[EAM (force field)] Ag8Al (space group No. 139), biaxial ε∥ = -3%, (110) plane (remark: without LO-TO splitting): highest phonon wavenumber at q = 0 (without LO–TO splitting) = 240 1/cm
[DFT-r2SCAN] SnSiC (space group No. 164), [1-100] axis strained uniaxially by +3% (remark: without LO-TO splitting): highest phonon wavenumber at q = 0 (without LO–TO splitting) = 834 1/cm